1T-Se2Ta [P-3m1, no. 164], +2% [1-100] uniaxial strain | sX-LDA | density of states within about 0.2 eV of the Fermi level 0.454 states/eV per atom | mean Fermi velocity 6.053 10⁵ m/s | energy relative to the unstrained cell 3.768 meV/atom | uniaxial stress, positive in tension 2.973 GPa
BaPRu [P4/nmm, no. 129] | WC | density of states within about 0.2 eV of the Fermi level 0.624 states/eV per atom
Sc6Sn2N [Fm-3m] | PBEsol | density of states within about 0.2 eV of the Fermi level 1.033 states/eV per atom | shear modulus (Hill average) 44.84 GPa | Young's modulus (Hill average) 114.8 GPa | elastic constant C11 126.3 GPa | elastic constant C12 67.29 GPa | elastic constant C44 59.33 GPa
SrCaPt3Zn [R3m], at 5 GPa | rMS-RPBEl | density of states within about 0.2 eV of the Fermi level 0.275 states/eV per atom
CaFePtSi2 [I-4m2, no. 119] | LDA | density of states within about 0.2 eV of the Fermi level 0.426 states/eV per atom
Al3Si2Sr3Zn [P-62m, no. 189] | r2SCAN (remark: doubtful) | density of states within about 0.2 eV of the Fermi level 0.392 states/eV per atom
Ge2IrNiPd2 [P-4m2, no. 115] | GAM | density of states within about 0.2 eV of the Fermi level 0.438 states/eV per atom
InLa6Pb3 [Pmm2, no. 25] | HSE06 (remark: doubtful: it relaxed to a cell whose proportions differ from the given one's by over 8%) | density of states within about 0.2 eV of the Fermi level 0.729 states/eV per atom